Calculated properties

We ran GGA-PBE on Al on the Ca site (AlCa) in CaCdF4 (R-3m) (1 out of 4) and found that its substitution energy is 2.7 eV.

When Br substituting for S in Cd2SSe (R3m) (under +0.5% of biaxial strain in the (0001) plane ({111} on the underlying cubic axes), 1 in 7) is calculated with GGA-PBEsol, the substitution energy is 0.5 eV.

When Zr on the La site (ZrLa) in LaB6 (Pm-3m) (1 out of 4) is calculated with SCAN (remark: doubtful: it includes the strain energy of another functional's geometry), the substitution energy is 3.3 eV.

We ran GGA-PBE on B substituting for Ge (next to 1 Ge and 3 Sn) in SnGe3 (R3m) (1 in 21) (remark: doubtful: it includes the strain energy of another functional's geometry) and found that its substitution energy is 0.9 eV.

We ran LAK on O on the N site (ON) (4-fold site) in AlBN2 (Cm) (1 out of 16) (remark: doubtful: it includes the strain energy of another functional's geometry) and found that its substitution energy is 0.5 eV.

When Si on the C site (SiC) in beta-Mn-type Mo3Al2C (1 out of 4) is calculated with GGA-PBEsol, the substitution energy is 1.2 eV.

When Ge on the Al site (GeAl) (next to 1 As and 3 P) in ordered Ga0.6Al0.4P0.6As0.4 (Cm) (1 out of 6) is calculated with DFT-LDA (remark: doubtful: it includes the strain energy of another functional's geometry), the substitution energy is 2.0 eV.

We ran GGA-PBEsol on Cu substituting for Ni in Nb4NiSi (P4/mcc) (1 in 4) and found that its substitution energy is 0.8 eV.

When In on the Zn site (InZn) in ordered Mg0.5Zn0.5Sn0.5Ge0.5O3 (R3) (1 out of 4) is calculated with PET-OMat-S (machine-learned potential), the substitution energy is 0.5 eV.

When Sb on the Te site (SbTe) (next to 3 Ge and 3 Sn) in Sn2GeSeTe2 (P3m1) (1 out of 8) is calculated with GGA-PBEsol, the substitution energy is 0.6 eV.

We ran GGA-PBEsol on W substituting for Ta in Ta2NbGe6 (C222) (1 in 8) (remark: doubtful: it includes the strain energy of another functional's geometry) and found that its substitution energy is 1.1 eV.

We ran GGA-PBE on Se on the Sb site (SeSb) in beta-AgMgSb (1 out of 8) and found that its substitution energy is -0.9 eV.

When As on the Te site (AsTe) in a sheet of TiPtSe3Te (1 out of 6) is calculated with GGA-PBEsol, the substitution energy is 0.6 eV.

We ran DFT-LDA on Ta on the Mo site (TaMo) in ordered W0.5Mo0.5STe (P-6m2) (1 out of 4) (remark: doubtful: it includes the strain energy of another functional's geometry) and found that its substitution energy is -1.3 eV.

We ran RPBE on Ga on the Al site (GaAl) in A15 Mo3Al (Pm-3n) (1 out of 8) (remark: doubtful: it includes the strain energy of another functional's geometry) and found that its substitution energy is 0.4 eV.

We ran PET-MAD-S 1.6+D3(BJ) (machine-learned potential) on Te substituting for S (site 4 of 7) in Sn4S7Se (P1) (1 in 14) and found that its substitution energy is 0.9 eV.